Simulation summary

With DFT-r2SCAN, we obtain for BaSr₂MoSe₆ [No. 1] a ΔHf of -1.57 eV/atom.
Calculations on SrF₂ (strontium fluoride) [No. 38] with DFT-r2SCAN yield a bulk modulus B0 of 79 GPa. Experiment gives SrF2 (phase not stated) a bulk modulus of 73 GPa (140 K).
With r2SCAN+rVV10, we obtain for Ag₄PtSe₃ [No. 12] a mass density of 8.82 g cm⁻³, an E_hull (compound itself excluded from the hull) of 167 meV atom⁻¹, a cohesive energy of 3.41 eV/atom and a DOS(EF) of 0.19 per eV per atom.
With G0W0 from r2SCAN, before the exciton, we obtain for Zn₇Be₅Si₆O₂₄ [No. 1] a theoretical QP gap Eg (G₀W₀, no e–h interaction) of 7.00 eV.